Calculated properties

According to r²SCAN on r²SCAN+rVV10 geometries, reacted acetylacetone (enol) (split into C5H7O2 (on Ga) and H (on O)) on hydroxylated β-Ga2O3(010) surface with 5.8 terminal and 5.8 bridging OH groups per nm² (θ = 0.73 nm⁻²) (remark: other products may be lower) has a ΔE_vac relative to the adsorbate-free surface of -0.60 eV.
According to r²SCAN on r²SCAN+rVV10 geometries, intact adsorbed RuCp2 on amorphous HfO2 with 6.7 F per nm² (coverage 0.84 per nm²) (remark: one small patch, and a learned potential made the glass; the surface is metastable, as it has a lower form) has a ΔE_vac relative to the adsorbate-free surface of -0.95 eV.
According to r²SCAN on r²SCAN+rVV10 geometries, the adsorbed product of the step O-H* + O-SiCl3* → (O)2SiCl2* + HCl (earlier: SiCl4 binds at O-H and loses Cl as HCl) on (101)-oriented α-cristobalite SiO2 with a single-silanol surface concentration of 4.9 × 10¹⁴ cm⁻² (θ = 0.61 nm⁻²) (remark: the product may have lower forms) has a ΔE_vac relative to the adsorbate-free surface of 0.01 eV.
According to r²SCAN on r²SCAN+rVV10 geometries, the adsorbed product of the step O-AlMeCl* + O3 → O-AlCl(OOOMe)* (earlier: AlMe2Cl monomer binds at O-H and loses Me as CH4) on hydroxyl-terminated α-Al2O3(0001) at a bridging OH coverage of 15.3 nm⁻² (θ = 0.73 nm⁻²) (remark: the product may have lower forms) has a ΔE_vac relative to the adsorbate-free surface of 0.86 eV.
According to r²SCAN on r²SCAN+rVV10 geometries, the adsorbed product of the step N2H4 → NHNH2* + H* (N2H4 dissociates at a bond to H) on clean GaN(10-10) (θ = 1.01 nm⁻²) (remark: the product may have lower forms) has a ΔE_vac relative to the adsorbate-free surface of -0.71 eV.
At the r²SCAN on r²SCAN+rVV10 geometries level, intact adsorbed EtOH on clean, dimerized Si0.5Ge0.5(100) with p(2x2) dimer buckling (θ = 0.82 nm⁻²) (remark: one random arrangement of the alloy) shows a ΔE_vac relative to the adsorbate-free surface of -0.75 eV.
At the r²SCAN on r²SCAN+rVV10 geometries level, the adsorbed product of the step OH* + NH3 → NH2* + H2O on hydroxylated (0001) slab of wurtzite ZnO (bridging OH: 5.6 nm⁻²) (θ = 0.92 nm⁻²) (remark: the slab has an unscreened polarization field; the product may have lower forms) shows a ΔE_vac relative to the adsorbate-free surface of 0.18 eV.
According to r²SCAN on r²SCAN+rVV10 geometries, intact adsorbed CO on clean In0.5Ga0.5As(110) (θ = 0.69 nm⁻²) (remark: the alloy is an ordered stand-in) has a ΔE_vac relative to the adsorbate-free surface of -0.13 eV.
According to r²SCAN on r²SCAN+rVV10 geometries, intact adsorbed acetic acid on clean (10-10) surface of β-Si3N4 (θ = 0.76 nm⁻²) (remark: at best metastable, as a reacted form is lower; a bond of the surface opens) has a ΔE_vac relative to the adsorbate-free surface of 0.00 eV.
According to r²SCAN on r²SCAN+rVV10 geometries, the adsorbed product of the step O-H* + Ta(NMe2)5 → O-Ta(NMe2)4* + HNMe2 on Ta2O5 (amorphous, 4.7 surface OH per nm²) (θ = 0.79 nm⁻²) (remark: one small patch, and a learned potential made the glass; the surface is metastable, as it has a lower form; the product may have lower forms) has a ΔE_vac relative to the adsorbate-free surface of -0.26 eV.
According to r²SCAN on r²SCAN+rVV10 geometries, the adsorbed product of the step MgCp2 → Mg(C5H5)* + C5H5* on bare Ge(100) p(2×2) surface with tilted dimers (θ = 0.78 nm⁻²) (remark: the product may have lower forms) has a ΔE_vac relative to the adsorbate-free surface of -0.26 eV.
At the r²SCAN on r²SCAN+rVV10 geometries level, intact adsorbed Sn(NMe2)4 on Si(100)-(2×1), with one F on each dimer atom (coverage 0.85 per nm²) (remark: at best metastable, as a reacted form is lower) shows a ΔE_vac relative to the adsorbate-free surface of -1.67 eV.